DFT-r2SCAN run on Ge₂N₄Zr in R3m, #160, Ga at the Ge position (3-fold site), 1 in every 8 substituted finished: cell length a = 6.054 Å, unit-cell edge length c = 15.10 Å, average distance from the dopant site to its 3 nearest neighbors = 1.941 Å, relative change in volume per atom = 0.178 %
DFT-r2SCAN run on beryllium hafnium silicide (BeHfSi) in P6₃/mmc, #194, Sn at the Si position, 1 in every 24 substituted finished: cell length a = 3.713 Å, unit-cell edge length c = 7.114 Å, average distance from the dopant site to its 3 nearest neighbors = 2.269 Å, relative change in volume per atom = 1.022 %
DFT-r2SCAN run on Au14ZnIn in P4/mmm, Ag substituting for Au (site 2 of 5), 1 in 28 finished: cell length a = 5.895 Å, unit-cell edge length c = 8.061 Å, average distance from the dopant site to its 12 nearest neighbors = 2.935 Å, relative change in volume per atom = -0.066 %
DFT-r2SCAN run on intermetallic LaYPdCu in F-43m, #216, Li at the Cu position, 1 in every 8 substituted finished: cell length a = 7.178 Å, average distance from the dopant site to its 8 nearest neighbors = 3.182 Å, relative change in volume per atom = 0.806 %